Computed values

Compound, Case, Theory, Remark, Result
wurtzite AlN, "point defect Hf_Al, charge -1, spin 1, about Cs symmetry, nucleus: Al with 4 N at 1.81 to 1.90 Å, 3.24 Å from the atom with the most spin, mean of 2 alike", DFT-HSE06, the ground state is unsure, Voronoi spin population of the atom 0.020 electrons; atomic s spin population ρs (PAW sphere) 0.008 electrons; p-projected spin magnetization within the atom's PAW sphere 0.008 electrons; d-orbital spin population in the atom's PAW sphere 0.002 electrons
alpha-quartz SiO2, "Cu_i–Hf_Si complex, charge +2, spin 1/2, about C1 symmetry, nucleus: Cu with 4 O at 1.89 to 2.24 Å, part of the defect and with the most spin", DD-PBE0 on HSE06 geometries, -, Voronoi spin population of the atom 0.849 electrons